Simulation summary

| Compound | Functional | Insertion barrier [kJ/mol] | Reaction energy [kJ/mol] | Singlet-triplet gap of the attacker [kJ/mol] |
|---|---|---|---|---|
| the insertion of B(OH) into H3C-SiH3 | MP2 (Psi4) | 106.27 | -214.27 | 270.87 |